DFT results

Compound & System & Theory & Remark & Result \\
\hline
low-density amorphous structure of InGaZnO$_{4}$ at 4.75 grams per cubic centimetre & O atom (bonded to 1 Ga and 2 Zn; to 1 In, 1 Ga and 2 Zn without the defect; 3.02 Å from the defect) at an O vacancy (charge 0; the missing O was bonded to 1 In and 2 Zn; nearest metals In at 2.0 Å, Zn at 2.2 Å, Zn at 2.6 Å, Ga at 3.1 Å and Ga at 3.3 Å) & r2SCAN & such values missed their lab check; a learned potential made the glass; includes a lasting rearrangement of the glass & oxygen-17 quadrupolar coupling C_Q 3.94 MHz; η$_{Q}$ 0.22 \\
amorphous In-Ga-Zn-O (In:Ga:Zn = 10:1:1) & O atom (bonded to 3 In; 3.90 Å from the defect) at interstitial H (charge -1; as a hydroxyl; nearest metals In at 2.5 Å, In at 2.8 Å, In at 2.8 Å, Ga at 2.8 Å and Zn at 2.9 Å) & r2SCAN & such values missed their lab check; a learned potential made the glass; it may ionize in a larger cell; metals trap two of the electrons, and in HSE06 such forms are almost never as stable as charge +1; includes a lasting rearrangement of the glass & oxygen-17 quadrupolar coupling C_Q 4.58 MHz; η$_{Q}$ 0.15 \\
indium zinc oxide (amorphous, 1 In per 3 Zn) & O atom (bonded to 1 In and 3 Zn; 3.59 Å from the defect) at interstitial H (charge -1; as a hydroxyl; nearest metals Zn at 2.4 Å, Zn at 2.4 Å, In at 2.5 Å, In at 2.6 Å and Zn at 3.4 Å) & HSE06 on r2SCAN geometries & such values missed their lab check; a learned potential made the glass; it may ionize in a larger cell; metals trap two of the electrons, and in HSE06 such forms are almost never as stable as charge +1 & oxygen-17 quadrupolar coupling C_Q -3.05 MHz \\
amorphous In-Ga-Zn-O (In:Ga:Zn = 4:2:3) & O atom (bonded to 2 In, 1 Ga and 1 Zn; 3.61 Å from the defect) at an O vacancy (charge +2; the missing O was bonded to 1 In, 1 Ga and 2 Zn; nearest metals Zn at 2.3 Å, Zn at 2.3 Å, Ga at 2.9 Å, Ga at 3.2 Å and In at 3.7 Å) & LAK on r2SCAN geometries & such values missed their lab check; a learned potential made the glass; includes a lasting rearrangement of the glass & oxygen-17 quadrupolar coupling C_Q 3.03 MHz \\